W on Ga's site near the interface of amorphous Al2O3 on amorphous InGaZnO4, 0.6 Å into the amorphous InGaZnO4 from interface 2, at a site bonded to 5 O by HISS (remark: one site in one model; shallow levels aren't counted) => thermodynamically stable charge state with EF at the valence band maximum of amorphous InGaZnO4 3 e, stable charge state at the CBM of amorphous InGaZnO4 2 e
interstitial Zn near the interface of amorphous SiO2 on amorphous InGaZnO4 (model 2), 0.7 Å into the amorphous SiO2 from interface 1, bonded to 4 O at charge +2, bonded to 4 O at charge 0 by HSE06 (remark: one site in one model; shallow levels aren't counted; includes a wider rearrangement of the stack) => thermodynamically stable charge state with EF at the valence band maximum of amorphous InGaZnO4 2 e, stable charge state at the CBM of amorphous InGaZnO4 0.00 e